Crystal & Symmetry & Case & Functional & Remark & Result \\
\hline
amorphous 1:4:1 indium-gallium-zinc oxide & - & O atom (neighbours Ga at 1.83 Å (which has 4 O), Ga at 1.89 Å (5 O), Zn at 2.16 Å (4 O); 2.3 Å from the defect) at an O vacancy holding two H (charge 0; as two H on metals; the missing O was bonded to 3 Ga; nearest metals Ga at 1.8 Å, Ga at 2.0 Å, Ga at 2.4 Å, Ga at 2.8 Å and Zn at 3.2 Å) & LAK ΔSCF on r2SCAN geometries & not checked against measurements; a learned potential made the glass & O 1s chemical shift in binding energy, referenced to the average of all O sites in the defect-free film -0.43 eV \\
4H-SiC(0001), with one H on each top Si atom, after adsorbing 2.0 H per nm² & - & reaction H(g) → H(surface), 0.98 nm² cell & RPBE//r2SCAN+rVV10 & r2SCAN+rVV10 missed its lab check on metals; a rebuilt layer, which a real surface needn't reach; on the hexagonally stacked one of this polytype's two terraces & average reaction energy from zero to this coverage -1.58 eV \\
NH$_{2}$/NH-terminated amorphous Si$_{3}$N$_{4}$ (4.3 NH$_{2}$/nm², 4.3 NH/nm²) & - & reaction N-H* + Ru(EtCp)2 → N-Ru(EtCp)* + EtCpH (Ru(EtCp)2 = bis(ethylcyclopentadienyl)ruthenium) at a full inhibitor layer of 1,2,4-triazole (bound by triazole + NH2* → C2H2N3* + NH3; 3.4 per nm²), less one molecule per cell,, 1.16 nm² surface unit cell, gas-phase pressure of 10 Pa & transition-state theory on optB88-vdW//r2SCAN+rVV10 & not checked against measurements; its edge-sharing tetrahedra may be unusually reactive; one patch of a glass that a learned potential made; the slab has a lower form; with estimated vibrations & base-10 logarithm of the per-site net rate in s⁻¹ at 150 °C, assuming no competing reactions -22.4; base-10 logarithm of the per-site net rate in s⁻¹ at 250 °C, assuming no competing reactions -17.7; base-10 logarithm of the per-site net rate in s⁻¹ at 350 °C, assuming no competing reactions -15.0 \\
gas-phase reaction AlMe2(OiPr) + HF → AlMeF(OiPr) + CH4 & - & - & transition-state theory on CCSD(T)//PBE0-D3(BJ) & not checked against measurements; the reactants first form a complex; the barrier from the reactants' complex may be much higher & log10(k$_{obs}$/s⁻¹) under pseudo-first-order conditions, 100 Pa co-reactant, 200 °C 3.9; log10(k$_{obs}$/s⁻¹) under pseudo-first-order conditions, 100 Pa co-reactant, 300 °C 3.6; log10(k$_{obs}$/s⁻¹) under pseudo-first-order conditions, 100 Pa co-reactant, 400 °C 3.5 \\
elementary step Rh(CH$_{3}$CH(CH$_{2}$)CH$_{3}$)(CO)$_{2}$* → Rh(CO)$_{2}$* + CH$_{3}$CH(CH$_{2}$)CH$_{3}$* over Al–Rh-terminated RhAl(110) & - & - & rev-vdW-DF2 & - & d(Rh–C) at the transition state for the bond being cleaved 2.48 Å; transition-state imaginary-mode wavenumber with immobile slab atoms, sign dropped 108 cm⁻¹; Bader charge on the adsorbate in the transition state (net) -1.50 e; zero-point energy contribution to the forward activation barrier -0.10 eV \\
IrAl & Pm-3m, #221 & isolated [110] nanowire with a diameter of 0.8 nm, made, 16 atoms per unit cell, composition Al$_{8}$Ir$_{8}$, T = 300 K, transport along the wire axis & PBEsol on rescaled r2SCAN geometries & not checked against measurements & Sharvin conductance 4.38 G₀; area-specific ballistic conductance G$_{bal}$/A 0.671 ×10¹⁵ S/m²; specific ballistic conductance (G/A) divided by its bulk value 2.09; fraction of bulk conductivity at the same constant scattering time 1.59 \\
Hf$_{0.5}$Zr$_{0.5}$O$_{2}$ (Pbcn, SG 60) with scandium at 6.25% of cation sites, charge neutrality being kept by oxygen vacancies at 1.56% of oxygen sites & - & σ = 0, single SQS configuration, Hf$_{15}$Zr$_{15}$Sc$_{2}$O$_{63}$ & DFT (PBEsol) & not checked against measurements & calculated band gap (counting any defect levels) 3.89 eV \\
zb-GaN supercell whose cation sublattice is 8.33% magnesium and whose anion sublattice is 8.33% oxygen & - & σ = 0, single SQS configuration, Ga$_{44}$Mg$_{4}$N$_{44}$O$_{4}$ & DFT-LDA & not checked against measurements & a-axis lattice parameter 4.468 Å \\
gas-phase reaction RuO4 + Si(OH)(NH2)3 → RuO3(OSi(NH2)3)(OH) & - & second reactant: a molecular model of a silanol on nitride; surface modeled: silicon nitride & ωB97X-D3(BJ) & - & entropy of the singlet transition state relative to the separated reactants at 298 K and 1 bar -168.4 J/(mol K); zero-point energy correction to the activation enthalpy from separated reactants (singlet pathway) -5.4 kJ mol⁻¹ \\
LiCaGe$_{2}$ & Pnma, #62 & r2SCAN-optimized geometry with lattice parameters b < a < c & r2SCAN + Boltzmann transport with a constant relaxation time & this method missed its lab check on Hall coefficients for a constant mean free path; so anisotropic that a polycrystal's value can lie far from the mean & low-field ordinary Hall constant at 295 K for a field applied along the a direction (positive if hole-like) 4.98 ×10⁻¹⁰ m³/C; normal Hall coefficient at 295 K (low field along b, negative for n-type conduction) 15.2 ×10⁻¹⁰ m³/C; ordinary Hall coefficient R$_{0}$ in the low-field limit (T = 295 K, H ∥ c, negative for electrons) 5.52 ×10⁻¹⁰ m³/C; ordinary Hall effect (OHE) coefficient averaged over orientations at 295 K (weak field, negative for electrons) 8.55 ×10⁻¹⁰ m³/C \\
free-standing (112) slab of tetragonal (P42/nmc) Hf$_{0.5}$Zr$_{0.5}$O$_{2}$ with 8 cation layers & - & Miller indices referred to a 3.6 × 3.6 × 5.2 Å cell, alternating Hf and Zr planes, 3 O adsorbed as peroxide per 37 Å² cell on each surface & r2SCAN+rVV10 & not checked against measurements; it may have no barrier to the lower form; only metastable & relaxation of the metal-layer spacing d_7,8 compared with the bulk crystal (first layer on the side with the higher vacuum energy level) -3.1 % \\
gas-phase reaction Al(CH3)3 + B(OH)(OSiH3)2 → Al(OB(OSiH3)2)(CH3)2 + CH4 & - & second reactant: a molecular model of boron's hydroxyl; surface modeled: silica & transition-state theory with Eckart tunneling on r2SCAN-D4//ωB97X-D3(BJ) & not checked against measurements; overstated, as the saddle lies below the reactants & log10 k$_{HPL}$ at 100 °C (k in cm³/molecule/s) -11.5; log10 k$_{HPL}$ at 200 °C (k in cm³/molecule/s) -12.2; log10 k$_{HPL}$ at 300 °C (k in cm³/molecule/s) -12.7; log10 k$_{HPL}$ at 400 °C (k in cm³/molecule/s) -13.0 \\
the reaction H2* + Cl* → HCl* + H* on Si-terminated tetragonal WSi2(112) & - & - & r2SCAN+rVV10//rev-vdW-DF2 & the same calculation in rev-vdW-DF2 missed its lab check & activation energy relative to the separately adsorbed reactants 1.19 eV \\
amorphous 3:1:1 indium-gallium-zinc oxide & - & In atom (bonded to 5 O; to 6 O without the defect; 2.46 Å from the defect) at interstitial H (charge +1; as a hydroxyl; nearest metals In at 2.5 Å, Ga at 2.6 Å, In at 2.7 Å, In at 2.7 Å and In at 2.8 Å) & LAK on r2SCAN geometries & such values missed their lab check, which had only other elements; a learned potential made the glass & ¹¹⁵In quadrupolar coupling constant C_Q 275 MHz \\
W (110), bare & - & reaction Hf(NMe2)4 → C8H23HfN4* + H* (by C-H scission; Hf(NMe2)4 = tetrakis(dimethylamido)hafnium) at a full inhibitor layer of hexanethiol (bound by HexSH → C6H13S* + ½ H2; 6.1 per nm²), 1.48 nm² of surface per supercell & optB88-vdW//r2SCAN+rVV10 & not checked against measurements; from a constrained structure, not a true saddle; the inhibitors move aside, over an unknown barrier & saddle-point energy relative to the isolated reactants 10.68 eV; E$_{TS}$ − E$_{IS}$, with the adsorbed state as initial state (IS) 11.25 eV; shift of the transition-state energy by the inhibitor, inhibited less uninhibited surface, each at its best site 13.60 eV \\
reaction Al(CH3CH(CH3)O)* → Al* + CH3CH(CH3)O* on Al-terminated γ-TiAl(110) & - & - & rev-vdW-DF2 & the saddle has no imaginary mode on a rigid slab & d(Al–O) at the transition state for the bond being cleaved 3.00 Å; Bader charge on the adsorbate in the transition state (net) -1.49 e; zero-point energy contribution to the forward activation barrier -0.02 eV \\
indium gallium oxide (amorphous, 1 In per 5 Ga) & - & O vacancy (charge +1; the missing O was bonded to 3 Ga; nearest metals Ga at 1.8 Å, Ga at 1.8 Å, Ga at 2.1 Å, Ga at 3.6 Å and Ga at 3.7 Å) & LAK on r2SCAN geometries & not checked against measurements; a learned potential made the glass; this form is never the stable one in HSE06 & rms EPR linewidth ΔB$_{rms}$ (whole pattern, In, Ga and H hyperfine structure) 101.2 mT; square root of the second central moment of the full EPR spectrum due to In, Ga and H hyperfine interactions without the nucleus contributing most 10.6 mT; spin PR (fraction of the ~180-atom supercell) 0.034 \\
Ga + Hf system (two neutral atoms in free space) & - & Φ = V/V$_{C}$, with V$_{C}$ the bare-nucleus Coulomb repulsion, lowest electronic state found & scalar-relativistic r2SCAN & not checked against measurements & Coulomb screening function at an internuclear distance of 0.35 Å 0.0854; Coulomb screening function at an internuclear distance of 0.4 Å 0.0657; Coulomb screening function at an internuclear distance of 0.45 Å 0.0516; Coulomb screening function at an internuclear distance of 0.5 Å 0.0412; Coulomb screening function at an internuclear distance of 0.6 Å 0.0264; Coulomb screening function at an internuclear distance of 0.7 Å 0.0168 \\
tetragonal P42/nmc Hf$_{0.5}$Zr$_{0.5}$O$_{2}$ with Y substituting 3.12% of the cation sites and H substituting 1.56% of the anion sites & - & σ = 0, single SQS configuration, Zr$_{16}$Hf$_{15}$YO$_{63}$H & r2SCAN meta-GGA & the same calculation in r2SCAN+rVV10 missed its lab check; functionals disagree widely & mean strain-clamped static permittivity, electronic plus ionic 81.4; ε$_{min}$^S (static, smallest principal value) 18.0; intermediate principal static κ at fixed strain 108.8; largest principal static dielectric constant at fixed strain 117.3 \\
CH$_{4}$ adsorbed on hydroxylated rutile SnO$_{2}$(110), with 4.7 terminal OH and 4.7 bridging OH per nm² & - & associative (non-dissociative) adsorption at 0.78 nm⁻² & HSE06-D3//r2SCAN+rVV10 & not checked against measurements; depends on the slab's thickness & E$_{ad}$ (negative values indicate attraction to the surface) -0.18 eV \\
NiSi & Pnma & randomly placed Ge atoms on Si sites, 6.2 per 100 lattice sites, or 12% of the Si sites, atoms at rest, averaged over directions & r2SCAN + Kubo-Greenwood on PBEsol geometries & not checked against measurements; the extrapolation to zero broadening is over 20% unsure; may be somewhat high, as the method gives the perfect crystal a resistivity too & ρ$_{res}$ 3.4 μΩ·cm; residual resistivity per unit defect concentration 0.54 μΩ cm per % of sites \\
an O vacancy near the interface of HfO2/SiO2 on Si(001) & - & 1.1 Å into the amorphous HfO2 from interface 2, the first interface of SiO2 with HfO2, total charge 0, reaction: the O vacancy + H2 → 2 H on its cations & r2SCAN meta-GGA & one path at one site in one model; the start was held apart, and is no minimum; the H2 is bound to the site; not checked against measurements & energy of the initial state with respect to the neutral site plus free H$_{2}$ 0.70 eV \\
Ru(0001) with a quarter monolayer of atomic oxygen adsorbed at hcp hollows in a (2×2) arrangement & - & C atom (in C7H9; bonded to 3 H and C) of the adsorbed product of the step Ru(EtCp)2 → Ru(EtCp)* + EtCp*, surface concentration Γ = 0.99 nm⁻² & r2SCAN on r2SCAN+rVV10 geometries & the product may have lower forms; the hole is probably overscreened in this small cell & QTAIM charge of C in the presence of the core hole, including the hole's charge -1.08 e; increase in the adsorbate's Bader electron population with the core hole (an overestimate of the charge transfer) 0.72 \\
the reaction (CH3)2NNH2* → CH3N(CH3)NH* + H* on N/Ti-terminated TiN(100) & - & - & rev-vdW-DF2 & not checked against measurements & reaction energy with each species adsorbed separately 0.29 eV \\
reaction H$_{2}$S$_{2}$(g) → 2 SH(g) & - & parent molecule: disulfane & r2SCAN-D4//ωB97X-D3(BJ) & not checked against measurements & BDE at 0 K 2.63 eV \\
HfO$_{2}$ in the antipolar Pbca structure with a cation-site Si doping level of 6.25% & - & film constrained in plane to the (111) net of the polar phase, biaxially strained by -3%, own lowest-energy orientation, alloy modeled by one Hf$_{30}$Si$_{2}$O$_{64}$ SQS & DFT-LDA & not checked against measurements & short lattice constant of the pseudocubic cell 4.881 Å; second-longest pseudocubic lattice parameter 4.930 Å; largest of the three pseudocubic cell lengths 5.106 Å \\
substrate-free film of 3 cation layers cut parallel to (10-10) from a wurtzite-type GaN crystal (P63mc) & - & no adsorbates & r2SCAN+rVV10 & not checked against measurements & surface energy σ (mean of both faces) 2.06 J/m2; relative energy (bulk P63mc wurtzite taken as zero) 708.5 meV per cation; absolute vacuum-level difference between the two surfaces 0.00 eV \\
surface reaction IrF$_{6}$(ads) + Zn(ads) → IrF$_{5}$(ads) + ZnF(ads) on Ir(111) & - & - & r2SCAN+rVV10//rev-vdW-DF2 & the same calculation in rev-vdW-DF2 missed its lab check; the top lies below the separated reactants or products & activation energy relative to the separately adsorbed reactants -0.01 eV \\
P solute at the Σ13 (431)/[-111] symmetrical tilt grain boundary of bcc Mo & - & most stable solute configuration, Γ = 1/1.01 atoms/nm² & r2SCAN meta-GGA & - & solute-to-nearest-Mo distance for the P solute 2.41 Å; Bader charge of solute P -1.14 e; V$_{Voronoi}$ of the P solute 14.6 Å^3 \\
zinc-blende GaAs & F-43m & Ni on Ga's site, net spin 2 μB at charge -1 and 1 μB at charge -2 & DD-r2SCAN + one-dimensional multiphonon theory with HSE06 coupling & other routes probably dominate; such values missed their lab check badly, and real capture can be far faster & σ$_{n}$(T = 300 K) for direct multiphonon capture of an electron at a defect of charge -1 9e-21 cm² \\
polar orthorhombic (Pca21) Hf0.5Zr0.5O2 with Y on 6.25% of the cation sites and compensating vacancies on 1.56% of the O sites & - & (111) film at -2% biaxial strain, one quasi-random Hf15Zr15Y2O63 cell, uniform polarization reversal with the polar and spacer layers swapping roles & DFT (PBEsol) & not checked against measurements & polarization switching barrier 42.0 meV per formula unit; total energy change on polarization reversal with the dopant configuration frozen 20.1 meV per formula unit; P$_{sp}$ (half the switching charge along c) 53.0 μC cm⁻² \\
LiNbO3-type lithium tantalate & - & carbon interstitial (C$_\text{i}$) & r2SCAN meta-GGA & - & Bader charge on C for defect charge state q = +4 2.34 e; Bader charge on C for defect charge state q = +2 1.23 e; Bader charge on C for defect charge state q = 0 0.17 e; Bader charge on C for defect charge state q = -1 -0.28 e; Bader charge on C for defect charge state q = -2 -0.56 e \\